DFT results

According to ωB97X-D3(BJ), gaseous H2O2⁺ (doublet, cation of: hydrogen peroxide) has a Hirshfeld (stockholder) charge of each OH group of 0.5 e and a Hirshfeld spin per OH unit of 0.50.